With GGA-PBEsol, we obtain for Zn3BeTe4 (P-43m) (ε_biax = +3% in the (001) plane) a lowest optical phonon frequency at Γ (imaginary shown as negative) of 54.85 1/cm, a direction-averaged optical dielectric constant of 8.702 and a polarization-averaged long-wavelength refractive index of 2.950.

With SevenNet-0 (machine-learned potential), we obtain for ordered Sc3Si0.5Ge0.5C (Fm-3m) (ε_biax = -1.6% in the (001) plane) a lowest optical phonon frequency at Γ (imaginary shown as negative) of -94.21 1/cm.

Calculations on ZrNiAs (P63/mmc) with r2SCAN meta-GGA yield a lowest optical phonon frequency at Γ (imaginary shown as negative) of 69.24 1/cm.

Calculations on zinc-blende mercuric telluride (uniaxial [111] strain of +2%) with PET-OMAD-S+D3(BJ) (machine-learned potential) yield a lowest optical phonon frequency at Γ (imaginary shown as negative) of 117.2 1/cm.

Calculations on Al2ZnPdSr (I4mm) with HSEsol yield a lowest optical phonon frequency at Γ (imaginary shown as negative) of 100.7 1/cm.

Calculations on Bi4TeSe5 (Cm) with r²SCAN+D3(BJ) yield a lowest optical phonon frequency at Γ (imaginary shown as negative) of 38.69 1/cm.

With SevenNet-0 (machine-learned potential), we obtain for Ba2Mg3In (R-3m) (on the lattice of Ba2Mg3Al) a lowest optical phonon frequency at Γ (imaginary shown as negative) of 48.84 1/cm.

Calculations on Sc2Sr2O5 (C2/m) with r2SCAN meta-GGA yield a lowest optical phonon frequency at Γ (imaginary shown as negative) of 102.7 1/cm.

Calculations on dipotassium oxide (K2O) (Pnma) with r²SCAN+D4 yield a lowest optical phonon frequency at Γ (imaginary shown as negative) of 68.28 1/cm, a direction-averaged optical dielectric constant of 3.021 and a polarization-averaged long-wavelength refractive index of 1.738.

With GGA-PBEsol, we obtain for Ca2AlGaTa2O10 (C2) a lowest optical phonon frequency at Γ (imaginary shown as negative) of 34.29 1/cm, a direction-averaged optical dielectric constant of 4.107 and a polarization-averaged long-wavelength refractive index of 2.026.

With GGA-PBEsol, we obtain for MoIr2Al (P4/mmm) a lowest optical phonon frequency at Γ (imaginary shown as negative) of 114.8 1/cm.

Calculations on SnZnPbTe3 (Imm2) with MACE-MPA-0 (machine-learned potential) yield a lowest optical phonon frequency at Γ (imaginary shown as negative) of -92.89 1/cm.